First-principles data

diamond cubic Si (Fd-3m, #227), vacancy–germanium complex (v_Si–Ge_Si), charge -1, spin 3/2, about C3v symmetry, nucleus: Si with 4 Si at 2.36 to 2.37 Å, 3.94 Å from the atom with the most spin, mean of 3 alike
functional: r2SCAN on HSE06 geometries
remark: the ground state is unsure
site spin magnetisation (Voronoi-cell integration): 0.034 electrons

4H-SiC, vacancy–phosphorus complex (v_C–P_C), 4H polytype, charge 0, spin 1/2, on the hexagonal site of C and the quasi-cubic site of C, about Cs symmetry, nucleus: Si with 4 C at 1.88 to 1.89 Å, 3.11 Å from the atom with the most spin, mean of 2 alike
functional: PBEsol on HSE06 geometries
remark: this charge is never the stable one
site spin magnetisation (Voronoi-cell integration): 0.007 electrons

zircon-type HfSiO4, vacancy–vacancy complex (v_Si–v_O), charge -1, spin 1/2, about C1 symmetry, nucleus: Si with 4 O at 1.62 to 1.63 Å, 3.74 Å from the atom with the most spin
functional: r2SCAN on HSE06 geometries
remark: this charge is never the stable one
site spin magnetisation (Voronoi-cell integration): 0.010 electrons

monoclinic HfO2 (P21/c), C on O's site next to N on O's site, charge +2, spin 1/2, on the O site with 3 Hf at a mean 2.08 Å and the O site with 3 Hf at a mean 2.08 Å, about C1 symmetry, nucleus: Hf with 6 O at 2.03 to 2.21 Å and 1 N at 2.37 Å, 3.5 Å from the atom with the most spin
functional: DD-PBE0 on HSE06 geometries
site spin magnetisation (Voronoi-cell integration): 0.018 electrons

β-Si3N4, vacancy–aluminum complex (v_N–Al_Si), charge -1, spin 1/2, on the N site with 3 Si at a mean 1.73 Å, about Cs symmetry, nucleus: Si with 3 N at 1.75 to 1.76 Å, 3.02 Å from the atom with the most spin
functional: HSE06
site spin magnetisation (Voronoi-cell integration): 0.264 electrons
s contribution to the site's PAW-sphere spin magnetisation: 0.061 electrons
p-orbital spin population in the atom's PAW sphere: 0.086 electrons
integrated d spin density inside the atomic PAW sphere: 0.007 electrons

zinc-blende SiGe (F-43m), interstitial Ge, an ordered alloy, charge +1, spin 1/2, about Cs symmetry, nucleus: Ge with 4 Si at 2.40 to 2.43 Å, 3.18 Å from the atom with the most spin, mean of 2 alike
functional: PBEsol on HSE06 geometries
remark: this charge is never the stable one
site spin magnetisation (Voronoi-cell integration): 0.018 electrons

α-quartz SiO2 (P3221, #154), scandium on the silicon site (Sc_Si), charge 0, spin 1/2, about C1 symmetry, nucleus: Si with 4 O at 1.59 to 1.67 Å, 1.67 Å from the atom with the most spin
functional: r2SCAN on HSE06 geometries
remark: HSE06, which gave the structure, may spread the hole too far
site spin magnetisation (Voronoi-cell integration): -0.011 electrons

zinc-blende GaAs (F-43m), vacancy of As, charge +2, spin 1/2, about C3v symmetry, nucleus: Ga with 4 As at 2.45 to 2.46 Å, 7.83 Å from the atom with the most spin, mean of 6 alike
functional: PBEsol on HSE06 geometries
remark: this charge is never the stable one
site spin magnetisation (Voronoi-cell integration): 0.002 electrons

C (Fd-3m), N on C's site next to a vacancy of C, charge -1, spin 1, about C3v symmetry, nucleus: C with 4 C at 1.53 to 1.55 Å, 2.44 Å from the atom with the most spin, mean of 3 alike
functional: r2SCAN on HSE06 geometries
site spin magnetisation (Voronoi-cell integration): 0.028 electrons

zincblende GaP, hydrogen in an interstitial position (H_i), charge 0, spin 1/2, about C3v symmetry, nucleus: P with 1 H at 1.50 Å and 4 Ga at 2.38 to 2.63 Å, 2.63 Å from the atom with the most spin
functional: r2SCAN on HSE06 geometries
remark: this charge is never the stable one
site spin magnetisation (Voronoi-cell integration): 0.076 electrons

alpha-Ge, vacancy–vacancy complex (v_Ge–v_Ge), at the measured lattice, charge -2, spin 1, about C2h symmetry, nucleus: Ge with 4 Ge at 2.45 to 2.49 Å, 2.49 Å from the atom with the most spin, mean of 4 alike
functional: DD-PBE0 on HSE06 geometries
remark: the ground state is unsure; probably depends on the cell's size
site spin magnetisation (Voronoi-cell integration): 0.025 electrons

rutile SnO2 (P42/mnm), Al on Sn's site, charge 0, spin 1/2, about C2v symmetry, nucleus: Sn with 6 O at 2.06 to 2.09 Å, 4.86 Å from the atom with the most spin, mean of 4 alike
functional: r2SCAN on HSE06 geometries
site spin magnetisation (Voronoi-cell integration): 0.000 electrons